Calculated properties

At the r2SCAN+rVV10 level, a neutral N atom on As's site in clean GaAs(001)-c(4×4)β surface (slab model with a 1.28 nm² lateral cell) shows a mean length of the N atom's bonds to the host (in the top atomic layer) of 1.93 Å, a mean length of the N atom's bonds to the host (in the second atomic layer (a fourfold site next to two anions)) of 2.07 Å, a mean length of the N atom's bonds to the host (in the second atomic layer (a threefold site next to one anion)) of 1.91 Å, a mean length of the N atom's bonds to the host (in the fourth atomic layer) of 2.02 Å, a mean length of the N atom's bonds to the host (in the sixth atomic layer) of 2.06 Å and a mean length of the N atom's bonds to the host (in the eighth atomic layer) of 2.05 Å.
At the r2SCAN+rVV10 level, a neutral N atom on Si's site in H-terminated Si(001)-(2×1) under +1.5% in-plane strain (slab model with a 2.44 nm² lateral cell) (remark: includes a rearrangement of the surface; the dopant has lost some of that site's bonds) shows a mean length of the N atom's bonds to the host (in the second atomic layer) of 1.80 Å.